With DFT (PBEsol), we obtain for Cr2NiPt5 (I4/mmm) a ΔH_f of -0.20 eV/atom.